Simulation summary

formula  space group  case  method  remark  result
Sb2Se2Te  -  free-standing 2D crystal, uniaxially strained in-plane by +2.25%, normal to a shortest lattice vector, remaining dimensions unchanged  r2SCAN+D4  -  directional harmonic mean hole mass ⟨1/m_h*⟩⁻¹ 0.695 m_e
MgGeSn2N4  C2  +4.5% shear strain between [001] and [010]  PBE+D3  doubtful: the cell isn't fully relaxed  directional harmonic mean hole mass ⟨1/m_h*⟩⁻¹ 0.815 m_e; total energy per atom referenced to zero strain 3.405 meV per atom; τ 1.588 GPa